| Compound | Symmetry | Case | Method | Average outward displacement of the defect's nearest neighbors [Å] | Maximum atomic displacement in the host lattice [Å] |
|---|---|---|---|---|---|
| MgVRuCo | No. 216 | neutral cobalt-site vacancy (v_Co), supercell size: 32 atoms | r²SCAN | -0.043 | 0.105 |